Calculated properties

Bi2Sr2O2S3 (space group C2/m, monoclinic), (010) surface, 4.0 Å slab by PBEsol → electron affinity 2.66 eV
Ti2TeSe6, V substituting for Te in a sheet, 1 in 5 by PBEsol → net spin moment of the cell 1 μB, largest spin moment on one atom 0.965 μB
CdZn2SeTe2 (space group I-4m2) by PET-OMat-S (machine-learned potential) → shear modulus (Hill average) 21.36 GPa, Young's modulus (Hill average) 54.94 GPa, elastic constant C11 74.55 GPa, elastic constant C12 19.28 GPa, elastic constant C13 33.71 GPa, elastic constant C33 62.80 GPa
Y2OBr2, neutral Y monovacancy (V_Y) (13-fold site) in a sheet, supercell size: 20 atoms by HSE06 → calculated widest gap near the Fermi level 2.144 eV, calculated gap between filled and empty levels 0.000 eV
ZnMg4S3Se2 (space group Cm, monoclinic) by LDA → electron effective mass 0.19 m_e
Ca3Zn2Ge4 (space group C2/m), (010) surface, 6.3 Å film by HSE06 (remark: doubtful: it includes the strain energy of another functional's geometry) → surface energy 0.89 J/m2
Sr3Rh4Zn2, (001) film, about 8 Å thick (on the ordered crystal's own axes), with Pt for the outermost Rh by PBEsol (remark: doubtful) → density of states within about 0.2 eV of the Fermi level 0.734 states/eV per atom
HfZrAsP (space group P63mc), Na substituting for Zr, 1 in 8 by PBEsol (remark: doubtful) → substitution energy 3.00 eV
Al5Ga2SiP2Sb6 (space group Cm, monoclinic), pair in the close arrangement by PBEsol (remark: doubtful: the reference from which the result counts may be unsound) → interaction energy of the pair (negative for attraction) -0.179 eV
PbScBa6O2 (space group Fm-3m, cubic) by N12 → formation energy -0.94 eV/atom
PtY2Te (space group R-3m, rhombohedral), (11-20) surface, 8.2 Å slab by r²SCAN → mean distance to the nearest neighbour 2.810 Å, distance between the film's outermost nuclei 6.743 Å, shortest distance between two atoms 2.687 Å
beta1-Ni3Si, substitutional Ir on the Ni site (Ir_Ni), 1 out of 24 by r²SCAN+rVV10 → density of states within about 0.4 eV of the Fermi level 0.629 states/eV per atom